{"formula": "NiFeHfSi2(100) slab", "sg": "I-4m2, No. 119", "case": "3.7 Å thick film", "xc": "DFT (PBEsol)", "work function [eV]": 4.41}
{"formula": "PtNi(11-20) slab", "sg": "P3m1, No. 156", "case": "8.0 Å thick film", "xc": "MGGAC", "work function [eV]": 4.75}
{"formula": "Sn2Ti6O(0001) slab", "sg": "P-3m1, No. 164", "case": "9.4 Å thick film", "xc": "SOGGA", "work function [eV]": 4.30}
{"formula": "Ni2PdCo3(110) slab", "sg": "P4/mmm, No. 123", "case": "5.3 Å thick film", "xc": "HISS", "remark": "doubtful: the cells may be in different spin or electronic states, so their differences needn't come from the stated change", "work function [eV]": 4.14}
{"formula": "Ga3In(100) slab", "sg": "I4/mmm, No. 139", "case": "8.1 Å thick film", "xc": "HISS", "remark": "doubtful", "work function [eV]": 4.22}
{"formula": "In3Sc2(100) slab", "sg": "P4/m, No. 83", "case": "10.6 Å thick film", "xc": "r2SCAN+SOC", "work function [eV]": 3.85}
{"formula": "AlZn5Cu6(010) slab", "sg": "Cmmm, No. 65", "case": "6.3 Å thick film", "xc": "r2SCAN+rVV10", "work function [eV]": 4.80}
{"formula": "Au2NiMg4(10-10) slab", "sg": "R-3m, No. 166", "case": "5.2 Å thick film", "xc": "r2SCAN meta-GGA", "work function [eV]": 3.75}
{"formula": "Sn2Ir2Ba", "case": "(010) surface slab, ~12 Å thick, indexed on the ordered crystal's axes", "xc": "SOGGA", "work function [eV]": 3.77}
{"formula": "Sc6Sn2Si", "sg": "P-62m", "case": "(10-10) surface, 19.9 Å film", "xc": "HSE06 hybrid DFT", "work function [eV]": 3.61}
{"formula": "Rh2LaB2N(100) slab", "sg": "I4/mmm, No. 139", "case": "5.8 Å thick film", "xc": "MS0", "work function [eV]": 3.83}
{"formula": "Cu9Ag(100) slab", "sg": "C2/m, No. 12", "case": "12.1 Å thick film", "xc": "HSE06 hybrid DFT", "work function [eV]": 4.13}
{"formula": "Y3AuAl3Si2", "sg": "P-62m", "case": "(10-10) surface, 6.0 Å film", "xc": "r2SCAN meta-GGA", "remark": "doubtful", "work function [eV]": 2.95}
{"formula": "In4Ag2PdLa(10-10) slab", "sg": "R-3m, No. 166", "case": "6.7 Å thick film", "xc": "DFT (PBEsol)", "work function [eV]": 4.01}
{"formula": "Cu2YMg2Ge2(11-20) slab", "sg": "R-3m, No. 166", "case": "10.5 Å thick film", "xc": "BEEF-vdW", "work function [eV]": 4.13}
{"formula": "InRh2U2(100) slab", "sg": "P4/mbm, No. 127", "case": "7.5 Å thick film", "xc": "DFT (PBEsol)", "work function [eV]": 3.28}
{"formula": "La2GeS5(100) slab", "sg": "Pbam, No. 55", "case": "11.6 Å thick film", "xc": "r2SCAN meta-GGA", "work function [eV]": 5.66}
{"formula": "Co3Ni2Si5", "sg": "P4/mmm", "case": "(110) surface, 5.9 Å film", "xc": "r2SCAN meta-GGA", "work function [eV]": 4.91}
{"formula": "Sn2TaS6", "sg": "C2/m, No. 12", "case": "2D slab, 2-layer", "xc": "BEEF-vdW", "work function [eV]": 5.76}
{"formula": "PdV", "case": "(001) surface slab, approximately 12 Å thick, with Ag on the outermost Pd sites", "xc": "DFT (PBEsol)", "work function [eV]": 4.42}
{"formula": "Ni4Fe3Mn3(110) slab", "sg": "P4/mmm, No. 123", "case": "5.2 Å thick film", "xc": "DFT (PBEsol)", "work function [eV]": 4.56}
{"formula": "GaPd2Sr2(100) slab", "sg": "Immm, No. 71", "case": "6.5 Å thick film", "xc": "rMGGAC", "work function [eV]": 2.57}
{"formula": "Te", "sg": "Pm-3m", "case": "(001) surface, 9.5 Å film", "measured": "Te (A8, P3121): work function = 4.76 eV (photoelectric)", "xc": "HSE06 hybrid DFT", "remark": "doubtful", "work function [eV]": 4.49}
{"formula": "Ni3Ti3GeSi2", "case": "(10-10) surface slab, ~10 Å thick, indexed on the ordered crystal's axes", "xc": "r2SCAN meta-GGA", "work function [eV]": 3.62}
{"formula": "In2Cu3Pd4(001) slab", "sg": "C2/m, No. 12", "case": "15.9 Å thick film", "xc": "HSE06 hybrid DFT", "work function [eV]": 4.26}
{"formula": "NiRuTi2Sb2(110) slab", "sg": "I-42d, No. 122", "case": "6.3 Å thick film", "xc": "DFT (PBEsol)", "work function [eV]": 4.29}
{"formula": "NiBi4", "sg": "P4/nbm", "case": "(100) surface, 6.5 Å film", "xc": "HISS+SOC", "work function [eV]": 4.00}
{"formula": "Sr2Cu6As5", "sg": "I4/mmm", "case": "(101) surface, 8.2 Å film", "xc": "DFT (PBEsol)", "remark": "doubtful: the cells may differ in a second way, such as a distortion that only some of them made, so their differences needn't come from the stated change", "work function [eV]": 4.39}
{"formula": "In3Rh2La3(10-10) slab", "sg": "P-62m, No. 189", "case": "13.2 Å thick film", "xc": "vdW-DF-cx", "work function [eV]": 2.08}
{"formula": "AuLa4Br5(010) slab", "sg": "C2/m, No. 12", "case": "8.1 Å thick film", "xc": "r2SCAN meta-GGA", "work function [eV]": 2.87}
{"formula": "Sc3YMg3(0001) slab", "sg": "P63/m, No. 176", "case": "10.5 Å thick film", "xc": "HSE03", "work function [eV]": 3.78}
{"formula": "Ga3NiY3Si2(10-10) slab", "sg": "P-62m, No. 189", "case": "11.8 Å thick film", "xc": "HSEsol", "work function [eV]": 3.13}